At the r2SCAN level, the (10-12) surface of titanium molybdenum carbide TiMoC2 (space group P6_3/mmc) shows a surface energy of 2.79 J/m2.
At the r2SCAN+rVV10 level, the (11-23) surface of Ga2Se2S (space group R3m) shows a surface energy of 0.45 J/m2.
At the r2SCAN level, Sr6YAl(BO3)6 (space group R-3) shows an incompressibility of 93 GPa.
According to LDA, the (113) surface of HfPt5Sn (space group P4/mmm) has a surface energy of 1.92 J/m2.